Calculated properties

a regular Ga atom (as a self-trapping site) near the interface of amorphous SiO2 on amorphous InGaZnO4 (5.4 Å into the amorphous InGaZnO4 from interface 1, at a site bonded to 4 O) was studied in r2SCAN (remark: one site in one model; shallow levels aren't counted), where its most stable charge state over the full EF range of the a-InGaZnO4 bandgap equals 0.00 e.